Calculations on monoclinic Na1 O6 Si2 V1 (C2/c) with r²SCAN+U yield a net magnetic moment μ of 0.0 Bohr magnetons per atom.

Calculations on monoclinic rubidium manganese neptunium telluride Rb2MnNp2Te6 (C2/m) with r²SCAN+rVV10 yield a net magnetic moment μ of 1.0 Bohr magnetons per atom.

Calculations on cubic Zr-Co-Ir-Zn compound ZrCoIrZn (F-43m) with DFT-r2SCAN yield a net magnetic moment μ of 0.0 Bohr magnetons per atom.

With DFT-r2SCAN, we obtain for MnCo2Zn (Imm2) a net magnetic moment μ of 1.7 Bohr magnetons per atom.

Calculations on rhombohedral vanadium tungsten selenide VW4Se10 (R3m) with r²SCAN+rVV10 yield a net magnetic moment μ of 0.1 Bohr magnetons per atom.

Calculations on monoclinic calcium iron niobium oxide Ca2FeNb2O8 (C2/c) with r²SCAN+U yield a net magnetic moment μ of 0.3 Bohr magnetons per atom.

Calculations on Ni3MnTe8 (C2/m) with r²SCAN+rVV10 yield a net magnetic moment μ of 0.0 Bohr magnetons per atom.

With DFT-r2SCAN, we obtain for Sc2ZnAl3 (P63/mmc) a net magnetic moment μ of 0.1 Bohr magnetons per atom.

With DFT-r2SCAN, we obtain for orthorhombic strontium magnesium manganese nitride SrMg2MnN4 (Pmn2_1) a net magnetic moment μ of 0.1 Bohr magnetons per atom.

Calculations on triclinic Fe1 O8 Se2 Sr1 (P-1) with r²SCAN+U yield a net magnetic moment μ of 0.3 Bohr magnetons per atom.

With r²SCAN+U, we obtain for orthorhombic lanthanum nickel oxide La12Ni6O25 (C222) a net magnetic moment μ of 0.1 Bohr magnetons per atom.

With DFT-r2SCAN, we obtain for FePtCu2 (I4/mmm) a net magnetic moment μ of 0.9 Bohr magnetons per atom.